DFT results

In experiments on Mg0.4Zn0.6O (alloy, wurtzite, P63mc), the optical gap is 4.35 eV (film, 298 K, approximate, excitonic absorption edge, barrier layers, optical transmittance). N_O (site 4 of 5) in ordered Mg₀.₄Zn₀.₆O (R3m, #160) (1 in 15) was studied in DFT (PBE) (remark: doubtful: the moment doesn't fit the electron count, so bands are partly filled on this k-mesh), where its computed widest gap near the Fermi level equals 0.984 eV and its computed gap between filled and empty levels equals 0.000 eV.
Within vdW-DF-cx, TiPdGe (P6̄2m, #189) is found to have a density of states within about 0.2 eV of the Fermi level of 0.465 states/eV per atom.
A (111)-oriented surface of Mg₃Bi (Pm3̄m, #221) (10.5 Å film) was studied in PBE+D3(BJ) (remark: doubtful), where its density of states within about 0.2 eV of the Fermi level equals 0.448 states/eV per atom.
lithium aluminum disulfide (R3m, #160) was studied in PBE+D3(BJ) (remark: doubtful), where its hole mass (harmonic mean over directions) equals 0.899 m_e.
Within MACE-MPA-0 (machine-learned potential), Pb_In in wurtzite indium nitride (P6₃mc, #186) (1 in 18) is found to have a substitution energy of 1.72 eV.
HfMoN2 (P-6m2) was studied in DFT (PBEsol), where its bulk modulus equals 313 GPa.
Within r2SCAN+D4, a (110)-oriented surface of LaOBiTe₂ (P4/nmm, #129) (4.2 Å film) (remark: doubtful: it includes the strain energy of another functional's geometry) is found to have a surface energy of 0.39 J/m2.
Within DFT-LDA, a sheet of palladium(II) bromide (R3̄m, #166) (3 layers) is found to have a work function of 5.68 eV.